| Crystal | Space group | Case | Method | Remark | Result |
|---|---|---|---|---|---|
| Pd₃Au₁₃ | Amm2, no. 38 | neutral Pd vacancy (V_Pd) (next to 11 Au and 1 Pd), 32-atom supercell | DFT-r2SCAN | - | average displacement of first-nearest-neighbor atoms away from the defect site -0.036 Å; maximum atomic displacement in the host lattice 0.067 Å |
| LaRhAgGa₂ | P4/nmm, no. 129 | (100) slab, t_film = 4.3 Å | r²SCAN+D3(BJ)-ATM+SOC | - | workfunction 3.8 eV |
| PtPd₃Ni₄Si₈ | Pm, no. 6 | - | DFT (LDA) | - | electronic DOS in a window of about ±0.4 eV centered on the Fermi energy 0.275 states/eV per atom |
| CoNbGe₂ | P4/nmm, no. 129 | (100) slab, t_film = 5.5 Å | DFT (LDA) | - | workfunction 4.8 eV |
| NiGaAlO₄ | Imma, no. 74 | Sn at the Ga position (Sn_Ga), site fraction 1/4 | DFT-r2SCAN | not the ground state; doubtful: the moment doesn't fit the electron count, so bands are partly filled on this k-mesh | net spin magnetic moment per cell 7.458 Bohr magnetons; maximum local spin moment 1.652 Bohr magnetons |
| δ-WN | P6̄m2, no. 187 | Se at the N position (Se_N), site fraction 1/18 | r²SCAN+rVV10 | - | substitution energy 4.4 eV |
| TiTaCo₂Al₄ | Pmm2, no. 25 | Nb at the Ta position (Nb_Ta), site fraction 1/4 | DFT-PBEsol | - | electronic DOS in a window of about ±0.4 eV centered on the Fermi energy 0.539 states/eV per atom |
| Pb2SnS2Te | P-3m1 | (11-20) surface, 6.4 Å film | SG4 | - | workfunction 3.9 eV |
| HfTaSnSe₆ | Cm, no. 8 | - | rVV10 | - | electronic DOS in a window of about ±0.4 eV centered on the Fermi energy 0.311 states/eV per atom |
| Ta2Mo3 | P4/mmm | - | optB88-vdW | - | electronic DOS in a window of about ±0.2 eV centered on the Fermi energy 0.566 states/eV per atom |
| LaCu4Al8 | C2/m | Zn substituting for Al (14-fold site), 1 in 16 | rev-vdW-DF2 | - | electronic DOS in a window of about ±0.4 eV centered on the Fermi energy 0.265 states/eV per atom |
| Hf₃Zr₂TiAg₆ | Cmm2, no. 35 | - | PET-OMat-S (machine-learned potential) | - | modulus of rigidity (Hill average) 47.26 GPa; Young's modulus E in the Hill approximation 123.6 GPa; maximum phonon frequency at Γ (simulation cell) 218.1 1/cm; mixing enthalpy with respect to P4mm HfZrAg₂ and P4mm HfTiAg₂ 6.533 meV per atom; Poisson's ratio (Voigt–Reuss–Hill average) 0.307; polycrystalline longitudinal elastic wave velocity vl 4.114 km/s |
| Sc₆Ru₅Co | Immm, no. 71 | - | HISS | - | calculated VBM–CBM gap 0.0 eV |
| Pd₂AsTe | P2₁/c, no. 14 | (010) slab, t_film = 6.4 Å | PET-MAD-S 1.6 (machine-learned potential) | - | surface energy per unit area 0.6 J/m² |
| ordered Rb₀.₈K₀.₂F | I4/mmm, no. 139 | - | DFT-HSE06 | - | volume per atom 22 Å^3/atom |
| SrAg₄Zn | P6̄m2, no. 187 | - | DFT-HSE06 | - | electronic DOS in a window of about ±0.4 eV centered on the Fermi energy 0.328 states/eV per atom |
| HfTiMnRh | P4mm | (110) surface, 8.7 Å film | r²SCAN+rVV10 | doubtful | total magnetic moment per atom 0.3 μB per atom |
| Nb₃V₂N₅ | P6̄m2, no. 187 | As at the N position (As_N) (next to 3 Nb and 3 V), site fraction 1/20 | rMS-RPBEl | - | electronic DOS in a window of about ±0.4 eV centered on the Fermi energy 0.203 states/eV per atom |
| TiP₂S₆ | R3, no. 146 | - | HSEsol | - | calculated min. direct gap 2.267 eV |
| Zr₂MoGe₂ | P4/mbm, no. 127 | - | DFT-PBEsol | - | volume per atom 17 Å^3/atom |
| In₃N₂P | R3, no. 146 | - | DFT-HSE06 | - | calculated HOMO-LUMO gap 0.065 eV |
| AuNbS₃ | P2₁/m, no. 11 | - | HSE06+D3 | - | calculated VBM–CBM gap 0.6 eV |
| Ti₆GaSn₂ | P31m, no. 157 | neutral Sn interstitial (Snᵢ), 27-atom supercell | HSE12s | - | electronic DOS in a window of about ±0.4 eV centered on the Fermi energy 0.619 states/eV per atom |
| Sr₂GeSe₄ | Ama2, no. 40 | Bi at the Se position (Bi_Se) (3-fold site), site fraction 1/16 | DFT-PBEsol | - | substitution energy 2.3 eV |